Formula & Case & Method & Remark & Result \\
\hline
unsupported ($\bar{1}$01) nanosheet comprising 16 cationic layers of m-HfO$_{2}$ (P21/c) & without adsorbed species & r2SCAN+rVV10 & not checked against measurements & mean surface M–(μ_2-O) bond distance 2.01 Å; average Bader charge of surface O_2c -1.27 e; mean surface M–(μ_3-O) bond distance 2.11 Å; average Bader charge of surface O_3c -1.30 e \\
free-standing (011) slab of nonpolar orthorhombic (Pbcn) Hf$_{0.5}$Zr$_{0.5}$O$_{2}$ with 5 cation layers & Miller indices referred to a 4.9 × 5.7 × 5.2 Å cell, alternating Hf and Zr planes, clean surface & r2SCAN+rVV10 & not checked against measurements; it may have no barrier to the lower form; only metastable & mean bond distance from O to its 2 nearest-neighbor cations at the surface where the vacuum level is lower 1.99 Å; average Bader charge of O bonded to 2 cations at the surface with the lower vacuum level -1.28 e; mean bond distance from O to its 3 nearest-neighbor cations at the surface where the vacuum level is lower 2.10 Å; average Bader charge of O bonded to 3 cations at the surface with the lower vacuum level -1.30 e \\